DFT results

| Compound | Space group | Functional | Isochoric specific heat at 298 K [J/(g K)] |
|---|---|---|---|
| InAl₃Sb₄ | P4̄3m | r2SCAN+rVV10 | 0.270 |
| SrMn(SeO₄)₂ | R3̄ | r2SCAN+U | 0.522 |
| Ca₂Mo₃O₈ | P6₃mc | r2SCAN+U | 0.501 |
| Al₂CrS₄ | I4̄ | r²SCAN | 0.637 |
| aluminum oxide | Pbcn | r²SCAN | 0.778 |
| ZnCo₃O₇ | R3̄ | r2SCAN+U | 0.535 |
| hexagonal lanthanum bromide | P6₃/m | r2SCAN+rVV10 | 0.257 |
| Ca₂GeS₄ | Pnma | r2SCAN+rVV10 | 0.559 |
| Ru₂HfSi | Fm3̄m | r²SCAN | 0.224 |
| rock-salt cesium fluoride | - | r²SCAN | 0.320 |
| NaI | Fm-3m | r2SCAN+rVV10 | 0.326 |
| BaFe₃(PO₄)₃ | Imma | r2SCAN+U | 0.545 |
| tantala | Pbam | r²SCAN | 0.295 |
| r-boron nitride | R3m | r2SCAN+rVV10 | 0.781 |
| RbMn2Cl5 | Cmcm | r2SCAN+U+rVV10 | 0.510 |
| AlCr₂VO₆ | R3 | r2SCAN+U | 0.626 |